Relaxed structures from a DFT study of a Si vacancy near the interface of pseudomorphic Si0.5Ge0.5 on Si(001)

They can include metastable forms and reference structures, such as a clean host or a free molecule. Learned potentials proposed many of the starting structures, and made any amorphous part.

A periodic cell (Ge60Si179, net moment 2 μB), relaxed in HSE06:
239
Lattice="12.174 0 0 0 12.174 0 0 0 33.1968" pbc="T T T"
Ge 7.919 0.616 0.68
Si 11.605 1.836 0.657
Si 3.06 3.053 0.706
Si 6.68 4.29 0.655
Ge 10.348 5.494 0.654
Ge 1.842 6.694 0.697
Si 5.474 7.991 0.675
Ge 9.124 9.183 0.692
Ge 0.641 10.329 0.682
Si 4.28 11.594 0.713
Ge 6.077 6.131 2.041
Ge 0.034 0.038 2.098
Si 3.662 1.233 2.092
Ge 7.252 2.473 2.095
Ge 11.002 3.645 2.083
Si 2.417 4.835 2.095
Ge 9.79 7.335 2.123
Si 1.236 8.515 2.113
Si 4.9 9.784 2.087
Si 8.484 10.98 2.119
Si 1.874 0.633 3.5
Si 5.448 1.804 3.507
Ge 9.132 3.055 3.511
Si 0.631 4.272 3.508
Ge 4.232 5.489 3.489
Ge 7.901 6.743 3.521
Si 11.645 7.892 3.51
Ge 3.064 9.165 3.501
Si 6.687 10.377 3.504
Ge 10.325 11.569 3.499
Si 6.08 0.009 4.893
Ge 1.224 2.439 4.935
Ge 4.86 3.628 4.937
Si 0.027 6.074 4.88
Si 3.648 7.316 4.895
Si 7.285 8.576 4.892
Ge 10.996 9.71 4.901
Si 2.47 11.021 4.895
Ge 9.724 1.222 4.986
Ge 8.496 4.882 4.96
Si 7.847 0.622 6.324
Ge 10.397 5.482 6.344
Ge 1.845 6.665 6.309
Ge 5.474 7.908 6.288
Ge 9.123 9.094 6.319
Ge 0.649 10.429 6.33
Si 4.268 11.605 6.273
Si 11.577 1.82 6.372
Si 3.036 3.061 6.363
Si 6.684 4.222 6.351
Ge 3.652 1.217 7.745
Si 7.256 2.416 7.716
Si 10.991 3.627 7.724
Si 2.461 4.852 7.748
Ge 1.2 8.527 7.736
Ge 4.847 9.782 7.699
Ge 8.547 10.991 7.722
Si 0.005 0.043 7.786
Ge 6.079 6.052 7.754
Si 9.717 7.28 7.758
Si 5.48 1.863 9.149
Ge 9.126 3.011 9.077
Si 7.919 6.69 9.126
Si 10.379 11.544 9.143
Si 1.815 0.616 9.166
Ge 0.628 4.234 9.161
Si 4.241 5.438 9.155
Ge 11.524 7.899 9.185
Ge 3.032 9.149 9.184
Ge 6.697 10.367 9.153
Si 4.825 3.634 10.542
Ge 8.511 4.863 10.521
Si 2.391 10.991 10.544
Ge 6.1 0.059 10.582
Ge 9.731 1.176 10.554
Si 1.261 2.409 10.58
Si 0.032 6.069 10.57
Ge 3.653 7.255 10.589
Ge 7.306 8.491 10.571
Si 10.906 9.747 10.559
Ge 0.576 10.348 11.95
Si 7.93 0.608 12.016
Ge 11.598 1.792 11.978
Si 3.046 3.037 11.969
Ge 6.661 4.209 11.96
Ge 10.368 5.479 11.956
Si 1.816 6.621 11.981
Si 5.485 7.871 11.98
Si 9.118 9.173 11.967
Ge 4.205 11.594 11.959
Si 3.635 1.246 13.366
Si 7.324 2.409 13.386
Ge 10.952 3.637 13.424
Si 2.427 4.83 13.38
Ge 6.049 6.06 13.425
Ge 9.681 7.326 13.377
Ge 1.202 8.462 13.36
Ge 4.873 9.714 13.351
Si 8.55 10.967 13.366
Si 12.146 12.137 13.4
Ge 1.814 0.599 14.76
Ge 5.473 1.812 14.787
Si 9.089 3.043 14.791
Si 0.631 4.249 14.782
Si 4.207 5.428 14.812
Si 7.899 6.64 14.809
Ge 11.525 7.915 14.833
Ge 3.049 9.058 14.811
Ge 6.724 10.361 14.781
Si 10.344 11.537 14.771
Ge 9.706 1.195 16.175
Ge 1.209 2.442 16.223
Si 4.857 3.644 16.197
Si 8.502 4.835 16.188
Ge 12.16 6.025 16.231
Si 3.641 7.225 16.212
Ge 7.302 8.473 16.206
Si 10.925 9.764 16.207
Ge 2.422 10.932 16.224
Si 6.071 12.158 16.211
Si 7.875 0.572 17.588
Si 11.53 1.806 17.599
Si 3.078 3.025 17.6
Si 6.684 4.231 17.562
Si 10.293 5.396 17.611
Si 1.834 6.667 17.6
Si 5.441 7.866 17.582
Si 9.139 9.114 17.591
Si 0.555 10.335 17.596
Si 4.276 11.547 17.593
Si 7.286 2.401 18.949
Si 6.073 6.047 18.932
Si 9.732 7.268 18.933
Si 1.195 8.5 18.933
Si 4.854 9.707 18.936
Si 3.662 1.188 18.963
Si 10.895 3.574 19.009
Si 2.431 4.838 18.954
Si 8.497 10.927 18.951
Si 12.13 12.163 18.958
Si 1.8 0.598 20.285
Si 5.489 1.79 20.338
Si 0.587 4.229 20.296
Si 4.256 5.45 20.307
Si 7.905 6.649 20.283
Si 11.553 7.875 20.296
Si 3.02 9.117 20.289
Si 6.675 10.309 20.306
Si 10.307 11.539 20.332
Si 9.071 2.919 20.404
Si 3.645 7.292 21.645
Si 7.297 8.479 21.642
Si 2.386 10.943 21.634
Si 1.18 2.409 21.657
Si 4.857 3.625 21.67
Si 8.507 4.829 21.663
Si 12.17 6.061 21.652
Si 10.931 9.707 21.655
Si 6.082 12.116 21.709
Si 9.627 1.046 21.842
Si 11.527 1.794 23.027
Si 3.013 3.032 23.011
Si 6.691 4.216 23.022
Si 10.344 5.457 23.002
Si 1.822 6.69 23.003
Si 5.474 7.899 22.998
Si 9.108 9.09 22.987
Si 0.578 10.339 23.005
Si 4.199 11.558 22.98
Si 7.789 0.308 23.328
Si 9.76 7.304 24.35
Si 4.92 9.778 24.319
Si 3.643 1.218 24.363
Si 7.293 2.377 24.398
Si 10.95 3.643 24.371
Si 2.433 4.872 24.363
Si 6.098 6.075 24.362
Si 1.245 8.533 24.352
Si 12.162 12.164 24.375
Si 6.869 10.623 25.393
Si 1.82 0.624 25.722
Si 5.444 1.881 25.74
Si 9.118 3.061 25.727
Si 0.604 4.277 25.719
Si 4.26 5.504 25.714
Si 7.927 6.738 25.699
Si 11.584 7.937 25.71
Si 3.087 9.168 25.697
Si 10.346 11.603 25.741
Si 7.383 8.707 26.883
Si 6.127 0.036 27.006
Si 9.748 1.249 27.089
Si 1.222 2.457 27.076
Si 4.859 3.701 27.09
Si 8.525 4.908 27.072
Si 0.014 6.115 27.073
Si 3.674 7.347 27.053
Si 10.971 9.77 27.061
Si 2.457 10.979 27.06
Si 5.546 8.019 28.311
Si 7.912 0.643 28.421
Si 11.581 1.856 28.442
Si 3.044 3.076 28.438
Si 6.705 4.296 28.43
Si 10.358 5.506 28.429
Si 1.849 6.733 28.423
Si 9.135 9.177 28.395
Si 0.633 10.378 28.418
Si 4.301 11.585 28.387
Si 6.113 6.169 29.723
Si 4.896 9.765 29.747
Si 0.027 0.025 29.784
Si 3.679 1.237 29.763
Si 7.307 2.462 29.79
Si 10.972 3.684 29.795
Si 2.45 4.91 29.788
Si 9.729 7.341 29.764
Si 1.232 8.557 29.781
Si 8.529 10.993 29.776
Si 1.862 0.625 31.143
Si 5.478 1.856 31.149
Si 9.141 3.062 31.142
Si 0.633 4.287 31.147
Si 4.291 5.538 31.119
Si 7.909 6.731 31.132
Si 11.564 7.949 31.117
Si 3.074 9.159 31.126
Si 6.699 10.376 31.129
Si 10.366 11.596 31.129
Si 6.067 0.015 32.495
Si 9.778 1.243 32.501
Si 1.255 2.456 32.508
Si 4.861 3.692 32.499
Si 8.489 4.883 32.48
Si 0.008 6.122 32.468
Si 3.683 7.348 32.499
Si 7.287 8.551 32.494
Si 10.963 9.77 32.479
Si 2.493 10.978 32.505

A periodic cell (Ge60Si179, charge -2), relaxed in HSE06:
239
Lattice="12.174 0 0 0 12.174 0 0 0 33.1968" pbc="T T T"
Si 6.645 4.254 0.649
Ge 10.319 5.464 0.641
Si 5.419 7.963 0.647
Ge 7.879 0.587 0.664
Si 11.56 1.807 0.65
Si 3.006 3.005 0.703
Ge 1.797 6.646 0.678
Ge 9.083 9.158 0.674
Ge 0.596 10.3 0.673
Si 4.229 11.563 0.691
Ge 6.045 6.11 2.02
Ge 0.005 0.013 2.092
Si 3.627 1.197 2.088
Ge 7.227 2.444 2.091
Ge 10.977 3.622 2.079
Si 2.388 4.803 2.088
Ge 9.766 7.315 2.106
Si 1.202 8.481 2.094
Si 4.864 9.759 2.067
Si 8.454 10.957 2.107
Si 1.845 0.608 3.5
Si 5.421 1.782 3.5
Ge 9.108 3.038 3.506
Si 0.607 4.252 3.506
Ge 4.208 5.467 3.478
Ge 7.875 6.728 3.502
Si 11.618 7.874 3.502
Ge 3.033 9.14 3.486
Si 6.656 10.358 3.49
Ge 10.296 11.553 3.493
Ge 1.213 2.425 4.934
Ge 4.85 3.615 4.93
Si 0.013 6.062 4.877
Si 3.634 7.3 4.885
Si 7.271 8.563 4.881
Ge 10.983 9.699 4.895
Si 2.455 11 4.891
Si 6.066 12.168 4.887
Ge 9.712 1.211 4.984
Ge 8.482 4.875 4.951
Si 7.836 0.616 6.321
Si 6.676 4.216 6.347
Ge 10.384 5.478 6.341
Ge 1.836 6.659 6.306
Ge 5.463 7.901 6.281
Ge 9.111 9.088 6.314
Ge 0.637 10.422 6.33
Si 4.256 11.595 6.268
Si 11.568 1.815 6.373
Si 3.029 3.056 6.361
Ge 3.658 1.217 7.743
Si 7.26 2.415 7.715
Si 10.993 3.628 7.725
Si 2.465 4.852 7.748
Ge 1.204 8.527 7.738
Ge 4.851 9.78 7.697
Ge 8.551 10.991 7.721
Si 0.009 0.044 7.788
Ge 6.083 6.051 7.752
Si 9.719 7.281 7.758
Ge 9.131 3.016 9.081
Si 7.925 6.695 9.128
Si 10.386 11.552 9.146
Si 1.824 0.627 9.168
Si 5.487 1.869 9.15
Ge 0.634 4.242 9.165
Si 4.248 5.445 9.157
Ge 11.529 7.906 9.188
Ge 3.038 9.158 9.186
Ge 6.703 10.373 9.154
Si 4.845 3.646 10.547
Ge 8.53 4.874 10.528
Si 2.416 11.011 10.548
Ge 6.122 0.072 10.587
Ge 9.753 1.188 10.563
Si 1.282 2.423 10.587
Si 0.05 6.083 10.575
Ge 3.673 7.268 10.592
Ge 7.326 8.503 10.573
Si 10.928 9.762 10.565
Si 7.953 0.627 12.026
Ge 11.623 1.812 11.991
Si 3.07 3.058 11.978
Ge 6.682 4.226 11.971
Ge 10.39 5.497 11.965
Si 1.838 6.644 11.986
Si 5.507 7.891 11.984
Si 9.14 9.194 11.972
Ge 0.603 10.374 11.953
Ge 4.231 11.617 11.97
Si 3.675 1.276 13.382
Si 7.359 2.432 13.4
Ge 10.988 3.663 13.44
Si 2.46 4.859 13.389
Ge 6.082 6.087 13.433
Ge 9.715 7.354 13.384
Ge 1.246 8.496 13.363
Ge 4.912 9.739 13.36
Si 8.586 10.991 13.377
Si 0.014 12.163 13.415
Ge 1.861 0.628 14.78
Ge 5.513 1.851 14.814
Si 9.125 3.072 14.808
Si 0.673 4.281 14.797
Si 4.241 5.466 14.825
Si 7.934 6.675 14.817
Ge 11.567 7.962 14.829
Ge 3.095 9.091 14.825
Ge 6.763 10.391 14.795
Si 10.384 11.569 14.783
Si 6.122 0.017 16.23
Ge 9.76 1.229 16.194
Ge 1.27 2.478 16.243
Si 4.906 3.699 16.222
Si 8.544 4.877 16.196
Ge 0.044 6.085 16.223
Si 3.699 7.268 16.234
Ge 7.353 8.509 16.225
Si 10.977 9.802 16.221
Ge 2.487 10.965 16.247
Si 7.926 0.613 17.605
Si 11.595 1.841 17.616
Si 3.139 3.063 17.633
Si 6.73 4.306 17.593
Si 10.35 5.472 17.588
Si 1.887 6.713 17.611
Si 5.501 7.915 17.616
Si 9.19 9.162 17.61
Si 0.616 10.368 17.609
Si 4.342 11.58 17.63
Si 7.33 2.46 18.944
Si 0.034 0.017 18.977
Si 3.744 1.226 19.002
Si 10.977 3.668 18.96
Si 2.491 4.892 18.971
Si 6.153 6.13 18.999
Si 9.783 7.316 18.951
Si 1.257 8.539 18.957
Si 4.939 9.752 18.992
Si 8.562 10.975 18.978
Si 1.885 0.619 20.32
Si 9.148 3.061 20.305
Si 0.647 4.275 20.304
Si 4.312 5.504 20.334
Si 11.605 7.917 20.308
Si 3.088 9.152 20.316
Si 10.383 11.586 20.344
Si 5.579 1.813 20.387
Si 7.979 6.783 20.379
Si 6.767 10.368 20.38
Si 9.742 1.251 21.681
Si 1.245 2.447 21.662
Si 4.905 3.665 21.679
Si 8.548 4.892 21.661
Si 0.038 6.095 21.67
Si 3.717 7.342 21.691
Si 11 9.731 21.677
Si 2.51 10.972 21.688
Si 6.265 0.01 21.806
Si 7.456 8.63 21.814
Si 11.592 1.809 23.001
Si 3.064 3.046 23.017
Si 6.718 4.286 23.025
Si 10.374 5.474 23.019
Si 1.865 6.72 23.025
Si 0.649 10.381 23.005
Si 4.347 11.578 23.044
Si 5.553 7.974 23.052
Si 8.142 0.528 23.254
Si 9.288 9.339 23.255
Si 11.875 12.07 24.349
Si 3.583 1.191 24.375
Si 7.294 2.436 24.351
Si 10.937 3.625 24.361
Si 2.437 4.87 24.369
Si 6.111 6.111 24.382
Si 9.784 7.315 24.356
Si 1.254 8.552 24.373
Si 5.049 9.811 24.44
Si 9.436 11.261 25.046
Si 1.651 0.546 25.64
Si 5.445 1.802 25.709
Si 9.094 3.031 25.734
Si 0.589 4.247 25.709
Si 4.265 5.48 25.72
Si 7.94 6.724 25.729
Si 11.582 7.917 25.738
Si 3.117 9.164 25.706
Si 6.996 10.454 25.737
Si 9.59 1.009 26.837
Si 10.728 9.82 26.84
Si 1.149 2.382 27.033
Si 2.355 10.954 27.034
Si 4.84 3.63 27.063
Si 8.502 4.871 27.07
Si 12.159 6.072 27.07
Si 3.631 7.307 27.065
Si 7.278 8.541 27.084
Si 6.046 12.145 27.075
Si 11.426 1.719 28.276
Si 0.441 10.345 28.273
Si 7.866 0.617 28.404
Si 2.987 3.017 28.395
Si 6.668 4.246 28.424
Si 10.324 5.462 28.427
Si 1.799 6.692 28.42
Si 5.451 7.898 28.417
Si 9.119 9.103 28.413
Si 4.188 11.559 28.394
Si 10.905 3.569 29.704
Si 1.128 8.555 29.701
Si 4.817 9.732 29.749
Si 8.481 10.948 29.75
Si 12.12 12.152 29.708
Si 3.607 1.206 29.767
Si 7.267 2.418 29.788
Si 2.403 4.851 29.764
Si 6.045 6.069 29.778
Si 9.704 7.287 29.784
Si 1.773 0.587 31.106
Si 5.426 1.819 31.137
Si 9.102 3.023 31.126
Si 0.564 4.206 31.085
Si 4.222 5.459 31.142
Si 7.868 6.681 31.135
Si 11.532 7.905 31.114
Si 2.976 9.133 31.087
Si 6.647 10.343 31.108
Si 10.316 11.559 31.101
Si 12.148 6.058 32.43
Si 9.741 1.205 32.484
Si 1.198 2.413 32.488
Si 4.812 3.634 32.517
Si 8.459 4.84 32.478
Si 3.616 7.318 32.466
Si 7.24 8.518 32.476
Si 10.923 9.739 32.461
Si 2.43 10.951 32.48
Si 6.023 12.154 32.481

A periodic cell (Ge60Si179), relaxed in HSE06:
239
Lattice="12.174 0 0 0 12.174 0 0 0 33.1968" pbc="T T T"
Si 11.591 1.816 0.65
Si 6.676 4.269 0.644
Ge 10.336 5.471 0.641
Ge 7.908 0.597 0.673
Si 3.052 3.031 0.687
Ge 1.821 6.66 0.669
Si 5.461 7.973 0.662
Ge 9.112 9.165 0.684
Ge 0.626 10.308 0.67
Si 4.266 11.577 0.697
Ge 6.072 6.114 2.029
Ge 0.025 0.019 2.091
Si 3.654 1.216 2.081
Ge 7.248 2.457 2.09
Ge 10.994 3.627 2.077
Si 2.41 4.815 2.08
Ge 9.783 7.317 2.112
Si 1.223 8.488 2.093
Si 4.89 9.769 2.074
Si 8.476 10.963 2.113
Si 1.866 0.62 3.492
Si 5.44 1.793 3.5
Ge 9.126 3.044 3.509
Si 0.626 4.258 3.5
Ge 4.224 5.477 3.478
Ge 7.894 6.732 3.513
Si 11.637 7.878 3.501
Ge 3.052 9.148 3.486
Si 6.676 10.366 3.497
Ge 10.317 11.558 3.496
Si 6.076 0.001 4.888
Ge 1.222 2.429 4.93
Ge 4.856 3.62 4.931
Si 0.025 6.064 4.874
Si 3.644 7.307 4.886
Si 7.281 8.567 4.886
Ge 10.994 9.7 4.896
Si 2.466 11.008 4.886
Ge 9.721 1.213 4.985
Ge 8.493 4.875 4.957
Si 7.842 0.619 6.322
Si 6.68 4.218 6.349
Ge 10.395 5.479 6.341
Ge 1.843 6.662 6.306
Ge 5.469 7.904 6.284
Ge 9.119 9.091 6.316
Ge 0.646 10.425 6.327
Si 4.262 11.599 6.268
Si 11.575 1.817 6.371
Si 3.033 3.057 6.36
Ge 3.653 1.215 7.745
Si 7.256 2.415 7.716
Si 10.992 3.627 7.725
Si 2.462 4.851 7.747
Ge 1.203 8.528 7.737
Ge 4.848 9.781 7.698
Ge 8.548 10.99 7.722
Si 0.007 0.042 7.787
Ge 6.078 6.051 7.753
Si 9.718 7.28 7.758
Ge 9.126 3.015 9.079
Si 7.919 6.695 9.127
Si 10.381 11.549 9.145
Si 1.817 0.621 9.17
Si 5.48 1.868 9.151
Ge 0.63 4.239 9.165
Si 4.242 5.443 9.158
Ge 11.526 7.904 9.187
Ge 3.034 9.156 9.189
Ge 6.697 10.372 9.155
Si 4.828 3.641 10.548
Ge 8.514 4.87 10.524
Ge 6.106 0.067 10.587
Ge 9.737 1.183 10.56
Si 1.267 2.417 10.587
Si 0.038 6.077 10.575
Ge 3.659 7.263 10.595
Ge 7.311 8.499 10.573
Si 10.914 9.755 10.564
Si 2.4 11.002 10.554
Si 7.935 0.622 12.024
Ge 11.604 1.804 11.988
Si 3.051 3.051 11.981
Ge 6.664 4.223 11.967
Ge 10.372 5.49 11.959
Si 1.822 6.634 11.989
Si 5.49 7.885 11.986
Si 9.123 9.186 11.971
Ge 0.583 10.36 11.959
Ge 4.213 11.613 11.974
Si 3.65 1.269 13.387
Si 7.333 2.427 13.396
Ge 10.957 3.654 13.432
Si 2.434 4.848 13.394
Ge 6.058 6.078 13.434
Ge 9.69 7.341 13.381
Ge 1.213 8.476 13.373
Ge 4.883 9.73 13.362
Si 8.56 10.983 13.372
Si 12.159 12.151 13.412
Ge 1.828 0.616 14.778
Ge 5.489 1.847 14.814
Si 9.095 3.066 14.804
Si 0.633 4.272 14.793
Si 4.216 5.454 14.827
Si 7.91 6.663 14.816
Ge 11.531 7.934 14.841
Ge 3.062 9.077 14.827
Ge 6.736 10.383 14.791
Si 10.353 11.556 14.78
Si 6.088 0.008 16.225
Ge 9.716 1.217 16.184
Ge 1.216 2.466 16.231
Si 4.882 3.691 16.229
Si 8.513 4.864 16.203
Ge 12.164 6.049 16.247
Si 3.657 7.249 16.235
Ge 7.321 8.496 16.217
Si 10.936 9.785 16.218
Ge 2.441 10.95 16.246
Si 7.888 0.6 17.604
Si 11.537 1.831 17.61
Si 3.086 3.058 17.602
Si 6.711 4.297 17.61
Si 10.296 5.428 17.634
Si 1.838 6.695 17.613
Si 5.468 7.893 17.601
Si 9.153 9.144 17.609
Si 0.565 10.358 17.61
Si 4.301 11.566 17.615
Si 12.132 0.011 18.97
Si 3.666 1.22 18.957
Si 7.296 2.438 18.959
Si 10.902 3.6 19.019
Si 2.445 4.868 18.962
Si 6.126 6.129 19.009
Si 9.745 7.305 18.964
Si 1.208 8.527 18.953
Si 4.901 9.726 18.963
Si 8.514 10.957 18.973
Si 1.809 0.62 20.28
Si 5.482 1.837 20.328
Si 0.6 4.247 20.3
Si 4.272 5.489 20.314
Si 11.567 7.899 20.324
Si 3.054 9.131 20.284
Si 9.075 2.955 20.417
Si 7.957 6.783 20.407
Si 6.714 10.345 20.358
Si 10.318 11.562 20.361
Si 2.431 10.962 21.604
Si 6.066 -0.001 21.693
Si 1.178 2.419 21.658
Si 4.852 3.659 21.669
Si 8.519 4.872 21.68
Si 0.021 6.076 21.662
Si 3.687 7.325 21.658
Si 10.972 9.735 21.692
Si 9.604 1.071 21.858
Si 7.43 8.663 21.853
Si 11.523 1.79 23.025
Si 3.011 3.042 23.007
Si 6.68 4.263 23.016
Si 10.364 5.477 23.01
Si 1.855 6.7 23.007
Si 5.514 7.951 23.026
Si 0.655 10.339 22.973
Si 4.206 11.579 22.974
Si 7.723 0.365 23.328
Si 9.313 9.367 23.323
Si 4.874 9.796 24.334
Si 12.165 12.122 24.337
Si 3.617 1.22 24.355
Si 7.245 2.421 24.381
Si 10.943 3.639 24.369
Si 2.434 4.871 24.365
Si 6.098 6.103 24.371
Si 9.798 7.316 24.379
Si 1.247 8.525 24.354
Si 6.794 10.654 25.399
Si 10.248 11.265 25.409
Si 1.8 0.591 25.713
Si 5.413 1.883 25.737
Si 9.104 3.009 25.699
Si 0.607 4.242 25.713
Si 4.259 5.502 25.714
Si 7.941 6.729 25.699
Si 11.627 7.862 25.74
Si 3.066 9.155 25.711
Si 9.68 1.037 26.877
Si 7.363 8.706 26.868
Si 6.066 0.035 27.018
Si 10.972 9.707 27.025
Si 1.199 2.414 27.061
Si 4.835 3.693 27.09
Si 8.521 4.867 27.056
Si 0.034 6.051 27.093
Si 3.666 7.333 27.057
Si 2.434 10.961 27.063
Si 11.504 1.736 28.317
Si 5.54 8.002 28.307
Si 7.905 0.596 28.367
Si 3.018 3.049 28.431
Si 6.695 4.272 28.417
Si 10.347 5.463 28.416
Si 1.852 6.7 28.433
Si 9.127 9.147 28.37
Si 0.607 10.353 28.399
Si 4.263 11.568 28.399
Si 10.935 3.59 29.719
Si 6.103 6.145 29.713
Si 9.716 7.308 29.744
Si 4.881 9.745 29.743
Si 3.656 1.219 29.764
Si 7.309 2.424 29.753
Si 2.439 4.875 29.79
Si 1.212 8.532 29.765
Si 8.517 10.962 29.752
Si 12.172 12.169 29.757
Si 1.832 0.604 31.127
Si 5.477 1.827 31.125
Si 9.128 3.027 31.12
Si 0.596 4.226 31.099
Si 4.284 5.509 31.113
Si 7.899 6.706 31.121
Si 11.546 7.92 31.102
Si 3.054 9.137 31.113
Si 6.69 10.354 31.116
Si 10.347 11.57 31.113
Si 12.158 6.075 32.431
Si 9.766 1.217 32.489
Si 1.236 2.431 32.496
Si 4.863 3.663 32.485
Si 8.483 4.855 32.462
Si 3.668 7.324 32.485
Si 7.277 8.529 32.482
Si 10.949 9.744 32.466
Si 2.474 10.958 32.49
Si 6.059 12.167 32.483
